Q: What does r2SCAN meta-GGA give for Co located at the Σ7 (0001) twist grain boundary of hcp Ru (most favorable segregation site, 1 solute per 1.33 nm²)?
A: The nearest Ru neighbor distance of the Co solute is 2.45 Å, the Bader charge of solute Co is 0.22 e, the Hirshfeld magnetic moment on the Co solute atom is 1.78 μ_B and the volume of the Voronoi polyhedron around the Co solute is 13.9 Å³.